BH(ads) → B(ads) + H(ads) on Mo(110) at 8.9 nm⁻² Cl precoverage (cell cross-section 1.12 nm^2) was studied in harmonic transition-state theory on r²SCAN+rVV10//rev-vdW-DF2 (remark: the same calculation in rev-vdW-DF2 missed its lab check on clean surfaces' barriers; the surface itself rearranges; the layer rearranges into a higher form than its reference, and a lower one may exist; an adsorbed atom has sunk below the surface; the barrier may be too high, as the path starts above the reactants' lowest state), where its log10 of the backward rate constant in s⁻¹ (300 °C, per site at unit coverages) equals 9.0. the reaction Ti(CH3)Cl3* + Si* → Ti(CH3)Cl2* + SiCl* on Si-terminated C54-TiSi2(111) was studied in harmonic transition-state theory on optB88-vdW//rev-vdW-DF2 (remark: the same calculation in rev-vdW-DF2 missed its lab check on barriers; a pose that displaces a surface atom is lower; the barrier may be too low, as DFT didn't follow the whole path), where its log10 of the backward rate constant in s⁻¹ (300 °C, per site at unit coverages) equals 10.4. the reaction CH3C(CH3)C(CH3)CH3* → CH3C(CH2)C(CH3)CH3* + H* on Ru(0001) was studied in harmonic transition-state theory on RPBE//rev-vdW-DF2, where its log10 of the backward rate constant in s⁻¹ (300 °C, per site at unit coverages) equals 5.8 and its log10 of the reaction probability per collision from the gas (300 °C) equals -14.3. the reaction SiCl* → Cl* + Si* on Si-terminated tetragonal MoSi2(112) precovered with 4.8 Si per nm² (1.24 nm² cell) was studied in harmonic transition-state theory on optB88-vdW//rev-vdW-DF2 (remark: the same calculation in rev-vdW-DF2 missed its lab check on clean surfaces' barriers; an adsorbed state may be short-lived; the barrier may be far too high, as the path may not begin at the reactant's lowest pose; the surface itself rearranges; a lower path, on which other bonds change too, may exist), where its log10 of the backward rate constant in s⁻¹ (300 °C, per site at unit coverages) equals 3.1. the reaction Al(hfac)(CH3)2* → Al(CH3)2* + hfac* on Rh(111) (hfac: hexafluoroacetylacetonate) was studied in harmonic transition-state theory on RPBE//rev-vdW-DF2 (remark: DFT didn't follow the whole path), where its log10 of the backward rate constant in s⁻¹ (300 °C, per site at unit coverages) equals 10.3 and its log10 of the reaction probability per collision from the gas (300 °C) equals -16.8.